Calculated properties

formula; space group; method; N(EF) [per eV per atom]
Mg2PdAu4Zn; P4/mmm; r²SCAN; 0.31
EuTc2O8; P-3m1; r²SCAN+rVV10; 0.21
rhombohedral ordered Mg1.5Zn3.5Au; R-3m; r²SCAN; 0.20
tetragonal GdPt2AlSi; P4/nmm; r²SCAN; 0.54
RbAlSi; P4/nmm; r²SCAN; 0.16
MgPtZn; Amm2; r²SCAN; 0.24
monoclinic Pd8GaGe2; C2/m; r²SCAN; 0.40
cubic MgMnZn4; F-43m; r²SCAN; 0.22
monoclinic Sc2Ni6Si; C2/m; r²SCAN; 0.48
tetragonal NiRh4Pt4; I4/mmm; r²SCAN; 1.12
hexagonal Sc2Ru3Si; P6_3/mmc; r²SCAN; 0.65
orthorhombic La2Pt3P; Fmmm; r²SCAN; 0.39
monoclinic Mg2PdSi2; C2/m; r²SCAN; 0.25
CaCo2Si2; I4/mmm; r²SCAN; 0.32
orthorhombic MoFe2Ge3; Pmc2_1; r²SCAN; 0.37
orthorhombic La3CoGe2; Pnma; r²SCAN; 0.42
Mg2Pt5Au; Pbam; r²SCAN; 0.79
monoclinic Mn2FePd8; C2/m; r²SCAN; 0.44
tetragonal Ba2Pd3GaSn4; P-4m2; r²SCAN; 0.43
tetragonal La2PdPt3Zn4; P-4m2; r²SCAN; 0.42
PdAgZn6; P-6m2; r²SCAN; 0.26
orthorhombic Nb8Ga; Fmmm; r²SCAN; 0.87
orthorhombic Ag2HgSnTe2S2; Fmm2; r²SCAN+rVV10; 0.015
hexagonal Hf3Rh2CuZn3; P-62m; r²SCAN; 0.50
tetragonal FePd5Au4; P4/mmm; r²SCAN; 0.50
trigonal TiNb3Cr8; P3m1; r²SCAN; 0.63
Ca3Sc2TaN6; C2/m; r²SCAN; 0.39
orthorhombic V2WCr2; Cmcm; r²SCAN; 0.74
hexagonal EuAlSn; P6_3/mmc; r²SCAN; 0.20
monoclinic Bi2RhS4; C2/m; r²SCAN; 0.18
hexagonal Ti4AuGaN2; P-6m2; r²SCAN; 0.52
tetragonal Sr10Ge6F; I-42m; r²SCAN; 0.49